film of Cr (110) on ZrO2 (100) (polar orthorhombic hafnia type) by r2SCAN+rVV10 → equilibrium interfacial distance d0 1.53 angstrom
film of Pt (001) on rhombohedral perovskite-type LaAlO3 (10−10) by r2SCAN+rVV10 → equilibrium interfacial distance d0 1.86 angstrom
film of Pd (111) on zircon-type HfSiO4 (101) by r2SCAN+rVV10 → equilibrium interfacial distance d0 2.28 angstrom
film of Re (0001) on HfO2 (101) (tetragonal zirconia type) by r2SCAN+rVV10 → equilibrium interfacial distance d0 1.65 angstrom
film of Nb (110) on FeB-type HfSi (210) by r2SCAN+rVV10 → equilibrium interfacial distance d0 1.92 angstrom
CuPd(110) on Ga2O3(010) (β-gallia structure) by r2SCAN+rVV10 → equilibrium interfacial distance d0 2.00 angstrom
film of TiAl (101) on rutile-type IrO2 (101) by r2SCAN+rVV10 → equilibrium interfacial distance d0 1.01 angstrom
film of Co (0001) on ζ-Fe2N-type Mo2C (111) by r2SCAN+rVV10 → equilibrium interfacial distance d0 1.11 angstrom